compound	space group	method	remark	result
Fe-Rh-Cu compound Fe4Rh5Cu	P4/mmm	PET-OMat-S (machine-learned potential)	-	compression modulus 178 GPa
RuOs3Te4Se4	C2/m	DFT-HSE06	doubtful: it includes the strain energy of another functional's geometry	energy of mixing ΔE_mix (reference states: OsTeSe and RuTeSe, both in space group P2/m) -0.504 meV atom⁻¹